Computed values

LDA run on MoSSe in P3m1, sheet, 1 layer (remark: doubtful) finished: E_vac − E_CBM = 3.99 eV
r2SCAN run on GaAl3PAs3 in Cm, (010) surface, 10.0 Å film finished: E_vac − E_CBM = 4.43 eV
HSE06@PBE run on Cs₂TeCl₆ in #225, (111) slab, slab thickness = 11.6 Å finished: E_vac − E_CBM = 3.16 eV
HSE06 run on ordered ZnSe₀.₅S₀.₅ in #31, (100) slab, slab thickness = 7.8 Å finished: E_vac − E_CBM = 3.07 eV
AM05 run on TiO2 in Pnma, (001) surface, 9.0 Å film finished: E_vac − E_CBM = 3.77 eV [measured: TiO2 (phase not stated): electron affinity 4.1 eV]
PBE run on Mg3P2 in P-3m1, (11-20) surface, 6.2 Å film finished: E_vac − E_CBM = 3.94 eV
PBEsol run on beryllium zinc oxide BeZnO₂ in #122, (110) slab, slab thickness = 4.5 Å finished: E_vac − E_CBM = 3.52 eV
vdW-DF-C09 run on Ga2Al3P4As in R3m, (11-20) surface, 3.9 Å film finished: E_vac − E_CBM = 3.64 eV